Crystal & Case & Functional & Remark & Absolute difference in E$_{vac}$ between the top and bottom surfaces [eV] \\
\hline
substrate-free Hf$_{0.5}$Zr$_{0.5}$O$_2$ film 6 cation layers thick, cut parallel to the (100) plane of the antipolar Pbca crystal & indices based on a 10.0 × 5.2 × 5.1 Å unit cell, layered Hf/Zr ordering, 2 adsorbed H$_2$O per face, 27 Å² surface cell & PBEsol on r2SCAN+rVV10 geometries & not checked against measurements; sensitive to the arrangement of H & 0.00 \\